triclinic Lu7SnW11SbO48 (P1) / HSE06 / calculated direct band gap 5.38 eV / calculated band gap including spin-orbit coupling 5.33 eV
rhombohedral Ca3MoO6 (R3) / r2SCAN+U / average volume per atom 13.3 Å³ per atom
tetragonal Li8Ga (I4/mmm), (110) surface plane / r2SCAN / vacuum work function 3.11 eV
Hf3AsN3 (R3m) / r2SCAN / average volume per atom 14.1 Å³ per atom
CdAs2O6 (P-31m) / HSE06 / calculated direct band gap 4.64 eV / calculated band gap including spin-orbit coupling 4.20 eV
rhombohedral Li2BiNbO6 (R3), (10-14) surface plane / r2SCAN (remark: may be polar) / surface formation energy 0.99 J m-2
monoclinic TlAlS2 (C2/c), (001) surface plane / HSE06, as a correction to r2SCAN+rVV10 / electron affinity (EA) from the HSE06 hybrid functional 3.56 eV
rhombohedral ordered Sn0.5Ge0.5Se (R3m) / optB86b-vdW / D_calc 5.78 g cm⁻³ / energy above the convex hull of competing phases 18 meV atom⁻¹
Ca2Pd (P-62m) / r2SCAN / D_calc 3.84 g cm⁻³ / energy above the convex hull of competing phases 37 meV atom⁻¹ / crystal binding energy relative to isolated atoms 3.26 eV/atom / electronic DOS g(E_F) 0.52 per eV per atom
orthorhombic CuMgSbO4 (Imma) / r2SCAN / D_calc 5.53 g cm⁻³ / energy above the convex hull of competing phases 147 meV atom⁻¹ / crystal binding energy relative to isolated atoms 4.45 eV/atom
monoclinic ordered BiCd0.5Zn0.5O2Br0.5Cl0.5 (Pm) / r2SCAN+rVV10 / net spin moment 0.00 μ_B/atom
tetragonal Zn3BeSe4 (P-4m2) / r2SCAN+rVV10 / D_calc 5.14 g cm⁻³ / energy above the convex hull of competing phases 20 meV atom⁻¹ / crystal binding energy relative to isolated atoms 3.30 eV/atom